Calculated properties

Ge(110), with one H on each top Ge atom, etch step (*Ge)(*GeH)2Ge(CH3) + H2O(g) → (*Ge)(*GeH)Ge(CH3)(OH) + *GeH2 (H2O breaking the Ge-Ge chain bond), 1.36 nm² cell by HSE06-D3(BJ)//r²SCAN+rVV10 with a ωB97M-V cluster correction (remark: not checked against measurements) => energy change on adsorption of the intact reactant (negative if bound) -0.17 eV, reaction energy from separated reactants to product 1.45 eV
hydroxylated (101) surface of α-cristobalite SiO2, 4.9 OH nm⁻², all single silanols, reaction O-AlEt2* + O3 → O-AlEt(OOOEt)* (oxidant's insertion; following O-H* + AlEt3 → O-AlEt2* + C2H6; the grafted Al is bonded to one O and one OH of the surface), 1.63 nm² cell by HSE06-D3(BJ)//r²SCAN+rVV10 (remark: not checked against measurements; an electron probably moves on adsorption; the surface has already gained unpaired spins) => energy of adsorption before reaction, with negative values for bound states -1.24 eV
amorphous Si2N2O with 1.7 NH2, 3.4 OH and 3.4 NH per nm², etch step (*NH)2(*O)Si(OH) + HF(g) → (*NH)2SiF(OH) + *OH (HF breaking the Si-O back bond), at the Si that starts bonded to O at 1.62, O at 1.66, N at 1.70 and N at 1.73 Å, whose 1.66 Å bond breaks, 1.18 nm² cell by RPBE//r²SCAN+rVV10 (remark: not checked against measurements; one patch of a glass that a learned potential made; one site of one small amorphous model; the surface is metastable, as it has a lower form) => energy change on adsorption of the intact reactant (negative if bound) -0.50 eV
beta-ZrF4 (-111), ligand transfer F* + Al(C2H5)3 → C2H5* + AlF(C2H5)2, which hands C2H5 to a top Zr atom (originally bonded to 6 F), 1.80 nm² cell by RPBE//r²SCAN+rVV10 (remark: not checked against measurements) => energy of adsorption before the reaction step (negative if bound) 0.29 eV, energy of the separated products relative to the separated reactants 0.43 eV, energy of the adsorbed products relative to the separated reactants, before desorption 0.59 eV, product desorption energy -0.15 eV
β-Si3N4(0001) with NH2 at 6.0 × 10¹⁴ cm⁻² and NH at 6.0 × 10¹⁴ cm⁻², reaction Ga-N-H* + SiH2Cl2 → Ga-N-SiH2Cl* + HCl (next cycle's ligand exchange; following N-H* + GaMe3 → N-GaMe2* + CH4 and then N-GaMe2* + NH3 → N-GaMe(NH2)* + CH4 and then N-GaMe(NH2)* + NH3 → N-Ga(NH2)2* + CH4; the grafted Ga is bonded to one N and one NH2 of the surface), 1.50 nm² cell by RPBE//r²SCAN+rVV10 (remark: not checked against measurements) => energy change on reactant adsorption (adsorbed minus separated) -0.59 eV, E_rxn (non-interacting reactants to non-interacting products) 0.26 eV, E(separated products) − E(separated reactants) at the best site found 0.23 eV, energy of reaction with all products still adsorbed, relative to the isolated reactants -0.36 eV, desorption energy of the gas-phase product 0.63 eV
H-covered diamond (110) surface, reaction H(g) + H* → H2(g) (abstraction by a radical) at a surface C atom, 1.07 nm² cell by RPBE//r²SCAN+rVV10 (remark: not checked against measurements) => energy of adsorption before reaction, with negative values for bound states 0.08 eV, reaction energy with both reactants and products at infinite separation -0.57 eV, E(adsorbed products) − E(separated reactants), before desorption -0.55 eV, desorption energy of the gaseous product -0.02 eV
clean InAs (110), reaction NH3(g) → NH2* + H* (dissociative adsorption; NH2 goes to the In atom and H to the As atom) at two bonded surface atoms (bare In and bare As), 1.57 nm² cell by HSE06-D3(BJ)//r²SCAN+rVV10 (remark: not checked against measurements) => energy of adsorption before reaction, with negative values for bound states -1.16 eV, reaction energy relative to the separated reactants 0.58 eV
clean rutile SnO2(110) surface, ligand transfer O* + MoF6 → O-MoF5* + F*, which hands F to a top Sn atom (originally bonded to 5 O), 1.29 nm² cell by r²SCAN+rVV10 (remark: not checked against measurements; sensitive to the slab's thickness) => energy of adsorption before the reaction step (negative if bound) -1.74 eV, reaction energy from the separated reactants to the product -2.06 eV, reaction energy from the separated reactants to the product, at the best site found -2.45 eV
bare AlN(10-10) slab, etch step *Al + *NH2 + HBr(g) → *Al-Br + NH3(g) (HBr turning NH2 into NH3; once the site has reacted with 2 HBr), 0.93 nm² cell by HSE06-D3(BJ)//r²SCAN+rVV10 (remark: not checked against measurements) => energy change on adsorption of the intact reactant (negative if bound) -0.99 eV, E_rxn (non-interacting products minus non-interacting reactants) 0.69 eV
H/Si(100)-(2×1) with H-Si-Si-H dimers, etch step (*Si)2(*SiH)SiI + HI(g) → (*Si)(*SiH)SiI2 + *SiH (HI breaking the Si-Si back bond), 1.18 nm² cell by HSE06-D3(BJ)//r²SCAN+rVV10 (remark: not checked against measurements) => energy change on adsorption of the intact reactant (negative if bound) -0.28 eV, reaction energy from separated reactants to product 0.95 eV, reaction energy from separated reactants to product at the most favorable site found 0.00 eV
(0001)-oriented LaF3 surface, ligand transfer F* + TaCl5 → Cl* + TaFCl4, which hands Cl to a top La atom (originally bonded to 9 F), 1.33 nm² cell by RPBE//r²SCAN+rVV10 (remark: not checked against measurements; other bonds change too) => energy of adsorption before the reaction step (negative if bound) -0.18 eV, energy of the separated products relative to the separated reactants -0.25 eV, energy of the adsorbed products relative to the separated reactants, before desorption -0.52 eV, product desorption energy 0.27 eV
hydroxylated monoclinic HfO2(-111), with 2.3 terminal OH and 2.3 bridging OH per nm², reaction O-BCl2* + H2O → O-BCl(OH)* + HCl (co-reactant's ligand exchange; following O-H* + BCl3 → O-BCl2* + HCl; the grafted B is bonded to two O of the surface), 1.31 nm² cell by RPBE//r²SCAN+rVV10 (remark: not checked against measurements; the reference surface relaxed to a lower form) => energy change on reactant adsorption (adsorbed minus separated) -0.65 eV, E(separated products) − E(separated reactants) at the best site found -0.25 eV
amorphous AlF3 (a-AlF3), ligand transfer F* + Sn(acac)2 → acac* + SnF(acac), which hands acac to a top Al atom (originally bonded to 5 F), 1.39 nm² cell by r²SCAN+rVV10 (remark: not checked against measurements; one site of one small amorphous model) => energy of adsorption before the reaction step (negative if bound) -2.36 eV, energy of the separated products relative to the separated reactants -0.62 eV, energy of the adsorbed products relative to the separated reactants, before desorption -1.36 eV, product desorption energy 0.74 eV
OH/H-terminated Si0.5Ge0.5(100) (OH on Si and H on Ge in each dimer, alternating sides of the row), etch step (*Ge)2(*GeH)Si(OH) + HBr(g) → (*Ge)(*GeH)SiBr(OH) + *GeH (HBr breaking the Si-Ge back bond), at the Si that starts bonded to O at 1.66, Ge at 2.39, Ge at 2.39 and Ge at 2.46 Å, whose 2.39 Å bond breaks, 1.22 nm² cell by rev-vdW-DF2//r²SCAN+rVV10 (remark: not checked against measurements; one random arrangement of the alloy) => energy change on adsorption of the intact reactant (negative if bound) -0.48 eV, reaction energy from separated reactants to product -0.20 eV, reaction energy from separated reactants to product at the most favorable site found -0.52 eV
otherwise clean InSb(110), reaction AsH3(g) + Cl* → AsH2* + HCl(g) (exchange with a surface group; the molecule's H atom bonds to the surface group's Cl atom, and the rest of the molecule stays on the surface) at a surface In atom, a neighbouring Sb bears H, 1.80 nm² cell by HSE06-D3(BJ)//r²SCAN+rVV10 (remark: not checked against measurements) => energy of adsorption before reaction, with negative values for bound states -0.85 eV, reaction energy with both reactants and products at infinite separation 0.39 eV, E(adsorbed products) − E(separated reactants), before desorption 0.14 eV, desorption energy of the gaseous product 0.24 eV
otherwise clean 2×2-reconstructed InP(111)A, reaction AsH3(g) + Cl* → AsH2* + HCl(g) (exchange with a surface group; the molecule's H atom bonds to the surface group's Cl atom, and the rest of the molecule stays on the surface) at a surface In atom, a neighbouring P bears H, 1.80 nm² cell by HSE06-D3(BJ)//r²SCAN+rVV10 (remark: not checked against measurements) => energy of adsorption before reaction, with negative values for bound states -0.67 eV, reaction energy with both reactants and products at infinite separation 0.85 eV, E(adsorbed products) − E(separated reactants), before desorption 0.34 eV, desorption energy of the gaseous product 0.51 eV